DFT results

crystal	system	functional	remark	QCC C_Q for Zn-67 [MHz]	EFG tensor asymmetry
amorphous InGaZnO$_4$	Zn atom (bonded to 4 O; 3.25 Å from the defect) at an O vacancy (charge +2; the missing O was bonded to 2 In, 1 Ga and 1 Zn; nearest metals Zn at 2.5 Å, In at 2.5 Å, Ga at 2.7 Å, In at 2.8 Å and Zn at 3.1 Å)	r2SCAN	such values missed their lab check; a learned potential made the glass	18.3	0.22
amorphous ternary oxide containing indium and zinc in a mole ratio of 1 to 1	Zn atom (with a share of the trapped electrons; neighbours O at 1.82, 1.87 and 1.90 Å; nearest metal Zn at 2.89 Å; 3.33 Å from the defect) at an O vacancy (charge 0; the missing O was bonded to 3 In and 1 Zn; nearest metals Zn at 1.8 Å, In at 2.0 Å, In at 2.5 Å, In at 2.7 Å and Zn at 2.8 Å)	r2SCAN	such values missed their lab check; a learned potential made the glass	55.0	0.46